Calculated properties

DD-r²SCAN gives substitutional Ga paired with substitutional In in diamond cubic silicon [Fd-3m, no. 227] (net spin moment: 1 μB for charge -1, 0 μB for charge -2) (remark: the pair isn't bound at some charges; such values missed their lab check) a photoluminescence linewidth at 0 K for recombination of a valence-band hole with the defect in charge state -2 of 0.15 eV.
r²SCAN gives a missing O atom paired with a missing O atom in monoclinic hafnium oxide (at O sites with 4 Hf neighbors (average 2.20 Å) and 4 Hf neighbors (average 2.20 Å), spin moment 1 μB in the -1 charge state and 0 μB in the -2 charge state) (remark: the spin is unsure; such barriers missed their lab check, and real ones can be far lower) a classical thermal barrier for electron capture from the 1D configuration-coordinate model, starting charge state -1 of 0.08 eV and a Marcus electron-capture barrier, q = -1 of 0.08 eV.
r²SCAN+rVV10 predicts that a shorted capacitor of wurtzite Al0.67Sc0.33N (0001) between W(110) electrodes (8 cation planes thick, ordered alloy with zigzag chains of the rarer cation, bcc W strained to fit the film, abrupt single-domain model, with 2/3 N added for each outermost cation at its top interface, polarized away from the top interface, at the interface that the polarization points away from) (remark: not checked against measurements; an electrode reconstructed) has a 2D density of Sc(film)···W(electrode) close contacts of 13.3 per nm², a minimum distance between Sc in the film and W in the electrode of 3.16 Å and an interatomic distance averaged over Sc(film)···W(electrode) contacts of 3.54 Å.
PBEsol ΔSCF on r²SCAN+rVV10 geometries predicts that a Cl atom (in Cl2HSi; bonded to Si, and to Cu of the surface) of reacted SiHCl3 (split into Cl2HSi (on Cu) and Cl (on Cu)) on bare Cu(100) (coverage 0.99 per nm²) (remark: its lab check passed, but had no case like this; other products may be lower) has a binding energy of the Cl 2p3/2 photoemission line (zero at the Fermi level, calibrated using one measured line) of 198.95 eV.
r²SCAN predicts that the recoil ejection of Cl from the surface of Cl-modified Mo(100) (5.1 Cl nm⁻² added to the bare surface) (0.79 nm² slab at 0 K, outermost Cl launched along the outward normal, 2 bonds to substrate Mo) (remark: this method missed its lab check on differences between elements' cohesive energies) has an energy required to fully detach neutral Cl without re-optimisation of any atomic positions of 4.64 eV.
harmonic transition-state theory on r²SCAN+rVV10//rev-vdW-DF2 predicts that the elementary step CH₂CH(CH)O* + * → CHCH(CH)O* + H* on Ir(100) (remark: the same calculation in rev-vdW-DF2 missed its lab check on barriers) has a log10 of the forward rate constant in s⁻¹ at 200 °C of 7.1, a log10 of the forward rate constant in s⁻¹ at 300 °C of 8.2, a log10 of the forward rate constant in s⁻¹ at 400 °C of 9.0 and a log10 of the reverse rate coefficient in s⁻¹ per surface site at 300 °C, for unit coverages of the reacting species of 6.1.
r²SCAN gives the (101) surface of NbAl3 [I4/mmm] (D022 structure, 17.5 Å slab, relaxed in the 1×1 cell, cut between atomic planes 0.87 Å apart, with Al outermost on both sides, on one of the slab's two faces, for the Al atom 2.50 Å below the outermost atom) (remark: r2SCAN probably overstates the clean faces' magnetism) an out-of-plane displacement Δz from the bulk site (positive outward) of 0.00 Å, an in-plane displacement from the bulk position of 0.00 Å, a q_Bader of 0.33 e and a minimum Al-Nb distance of 2.677 Å.
r²SCAN gives P on C's site at the Si core of the basal 30° Shockley partial in SiC [P63mc] (4H polytype, Burgers vector 1/3⟨1-100⟩, line along ⟨11-20⟩, glide plane (0001), core structure: glide set, with its core atoms paired along the line, one defect per 12.3 Å of line) (remark: this method missed its lab check in Si) a defect–dislocation binding energy at E_F = E_V + 0.44 eV, positive for attraction of 0.99 eV and a defect–dislocation binding energy at E_F = E_V + 2.44 eV, positive for attraction of 0.99 eV.
rev-vdW-DF2 predicts that solid Fe(C13H12O) (C13H12O has SMILES [O-]C(CC[c-]1cccc1)=C1C=CC=C1) (molecular solid crystallizing in P21/c, primitive cell containing 4 formula units) (remark: this method missed its lab check on differences between like compounds; this functional's sublimation energies depend on the pseudopotentials) has an electronic sublimation energy (no vibrational corrections) of 113.3 kJ/mol, a subl. enthalpy (298 K, ΔE_static − 2RT approximation) of 108.4 kJ/mol, a cohesive energy of the crystal relative to unrelaxed molecules of 115.3 kJ/mol and a ΔE_relax (isolated molecule, crystal geometry → optimized geometry) of -2.0 kJ/mol.
CCSD(T)//ωB97X-D3(BJ) gives the gas-phase dissociative ionization e⁻ + SiH3(NMe2) → SiH3 + NMe2⁺ (rearranged) + 2 e⁻ (remark: not checked against measurements) a thermochemical onset at 0 K of 9.56 eV.
r²SCAN ΔSCF on r²SCAN+rVV10 geometries predicts that a C atom (bonded to 3 H and C; C-C 1.52 Å) of intact adsorbed Hf(NEtMe)4 on α-cristobalite SiO₂(101) surface with 4.9 F atoms per nm² (adsorbed at an areal density of 0.61/nm²) (remark: not checked against measurements) has a C 1s core-level shift vs. C bound to 3 H and another C in gas-phase TEMAH of 0.96 eV, an initial-state part of the C 1s binding-energy shift relative to C bonded to 3 H and C in gas-phase Hf(NEtMe)4 of 1.72 eV and a ΔE_FS for C 1s relative to C bonded to 3 H and C in gaseous Hf(NEtMe)4 of -0.76 eV.
rev-vdW-DF2 on r²SCAN+rVV10 geometries gives one N atom on a free-standing graphene sheet with a 21.8° pentagon–heptagon tilt boundary (activated complex for permeation) (remark: bonds of the sheet break open) a total spin moment M_s of 0.66 Bohr magnetons.
r²SCAN+rVV10 gives vacancy-compensated Lu-doped HfO₂ in the antipolar Pbca structure, 6.25% Lu on cation sites, 1.56% V_O on O sites (0% biaxial strain relative to the polar phase's (001) plane, lowest-energy orientation for this phase, one Hf₃₀Lu₂O₆₃ SQS cell) (remark: not checked against measurements) a short lattice constant of the pseudocubic cell of 5.029 Å, a b_pc (a_pc ≤ b_pc ≤ c_pc) of 5.059 Å and a longest pseudocubic lattice parameter of 5.238 Å.
HSE06 ΔSCF gives an O atom (bonded to 3 Al at 1.78 to 1.84 Å; 2.4 Å from the defect's centre; 5.3 Å into the amorphous Al2O3 from the other interface) at an O vacancy (charge 0; 5.1 Å into the amorphous Al2O3 from the interface) in a stack of a-Al₂O₃ on a-InGaZnO₄ (remark: atoms' shifts narrowly missed their lab check; one small model of the interface) an O 1s core-level shift with respect to the mean binding energy in the interior of a-Al₂O₃ without the defect of 0.06 eV.
optB88-vdW//rev-vdW-DF2 predicts that HBr adsorbed on the Br-precovered (8.6 nm⁻²), Al/Sc-terminated Al₃Sc(111) surface (slab area 1.16 × 10⁻¹⁴ cm² per cell) (remark: the same calculation in rev-vdW-DF2 missed its lab check on clean surfaces; an adsorbed state may be short-lived; it binds differently on the clean surface) has an adsorption energy difference from the bare surface (positive if weaker) of 0.17 eV.
BEEF-vdW on rev-vdW-DF2 geometries predicts that an ordered monolayer of the carboxylic acid C5H10O2 (R-COOH → RCOO* + H*, R = butyl, H* on a surface anion) on bare GaN(10-10) (4.06 molecules per nm², 2 per cell) (remark: this kind of calculation missed its lab check; such changes were mostly too negative) has a ΔWF upon coating (vacuum-level offset, band bending not included) of -0.81 eV.
r²SCAN gives an O atom (bonded to 3 Ga; 3.58 Å from the defect) at interstitial H (charge -1; as a hydroxyl; nearest metals Ga at 2.5 Å, Ga at 2.6 Å, Ga at 2.9 Å, Ga at 3.2 Å and Ga at 3.2 Å) in amorphous-phase Ga₂O₃ (remark: such values missed their lab check; a learned potential made the glass; it may ionize in a larger cell; metals trap two of the electrons) an electric quadrupole coupling constant C_Q of the O-17 nucleus of 3.97 MHz and a η_Q of 0.62.
rev-vdW-DF2 gives a cluster of 4 Au atoms on a MoSe₂ monolayer (lowest total energy among the structures sampled, no cluster-surface reaction) (remark: the same calculation in r2SCAN+rVV10 missed its lab check) an E_b/n relative to isolated adatoms (positive = attractive) of 1.15 eV, an E_detach (one atom to an isolated adatom) of 1.83 eV, a ΔE per atom relative to bulk metal of 1.28 eV, a cohesive energy per atom of the adsorbed cluster, including its bonding to the surface, vs. free atoms (positive = bound) of 2.09 eV and an energy required to break up into separate 2- and 2-atom clusters on the surface of 1.11 eV.
HSE06 gives an As dangling bond (back-bonded to two Ga) near the Al₂O₃/As-terminated GaAs(001) interface (0.7 Å into the GaAs from interface 1, the upper As-terminated (001) face of GaAs against Al2O3, total charge 0, reaction: among the atoms of As• + NH3, a step that breaks As-As, Al-N and N-H and forms As-N, As-H and Al-N) (remark: one path at one site in one model; the dangling bond's spin starts on another atom; not checked against measurements) a reaction energy, ΔE of 0.76 eV.
r²SCAN on HSE06 geometries gives a substitutional Al impurity at the Hf site paired with a substitutional La impurity at the Zr site in HZO [Pc, no. 7] (polar orthorhombic phase, Hf and Zr in alternate (001) planes, charge -1, spin 1/2, about C1 symmetry, nucleus: O with 1 Al at 1.87 Å, 1 O at 2.11 Å, 1 Zr at 2.14 Å and 1 La at 2.50 Å, with the most spin) (remark: this charge is never the stable one) a ¹⁷O C_Q of -6.93 MHz and a spin density integrated over the atom's Voronoi cell of 0.466 electrons.
LAK on r²SCAN geometries predicts that an O atom (bonded to 4 Zn; 3.10 Å from the defect) at interstitial H (charge -1; as H on metal; nearest metals Zn at 1.7 Å, In at 2.0 Å, Zn at 2.7 Å, In at 2.8 Å and Zn at 2.9 Å) in amorphous indium zinc oxide with an atomic In:Zn ratio of 1:2 (remark: such values missed their lab check; a learned potential made the glass; usually not the lowest form at this charge; includes a lasting rearrangement of the glass) has an electric quadrupole coupling constant C_Q of the O-17 nucleus of -1.28 MHz.
PBEsol on HSE06 geometries gives a substitutional Rh impurity at the Ti site in rutile titanium dioxide [P4₂/mnm, no. 136] (charge 0, spin 1/2, about C2h symmetry, nucleus: O with 2 Ti at 1.90 to 1.96 Å and 1 Rh at 2.00 Å, 2.0 Å from the atom with the most spin, mean of 2 alike) an a_iso(¹⁷O) of -1.17 MHz, a uniaxial hyperfine constant b of the oxygen-17 nucleus (A∥ = a + 2b) of -3.96 MHz, a ¹⁷O C_Q of -4.80 MHz and a spin density integrated over the atom's Voronoi cell of 0.020 electrons.
binary-encounter-Bethe (BEB) theory on G0W0 levels//ωB97X-D3(BJ) predicts that gaseous ReBr (name: rhenium monobromide) (remark: not checked against measurements; a ground state's spin is unsure) has a total cross section for ionization by electron impact at 8 eV of 0.0202 Å², a total cross section for ionization by electron impact at 10 eV of 0.367 Å², a total cross section for ionization by electron impact at 12 eV of 1.33 Å², a total cross section for ionization by electron impact at 15 eV of 3.41 Å², a total cross section for ionization by electron impact at 20 eV of 6.07 Å² and a total cross section for ionization by electron impact at 30 eV of 9.01 Å².
ωB97X-D3(BJ) predicts that the product complex of the gas-phase abstraction Co(tmeda)Cl2 + OH → Co(CH3N(CH3)CH2CHN(CH3)CH3)Cl2 + H2O (triplet; tmeda: tetramethylethylenediamine) (remark: spin-contaminated) has a molar entropy at 298 K and 1 bar referenced to the isolated reactants of -117.5 J/(mol K), a Co–O distance for the extra bond between the two reactants of 2.22 Å, a bond order (Mayer) of the additional Co···O bonding interaction between the reactants of 0.29, an overall charge on the first reactant's atoms by Hirshfeld (stockholder) partitioning of 0.06 e and a net spin population on the first reactant fragment of 1.96.